First-principles data

crystal & space group & case & method & enthalpy relative to the fcc phase [meV/atom] \\
\hline
Xe & Im-3m & at 4 GPa & r²SCAN+rVV10 & 27.98 \\
rhombohedral krypton & R-3m, rhombohedral & external pressure of 8 GPa & rev-vdW-DF2 & -0.15 \\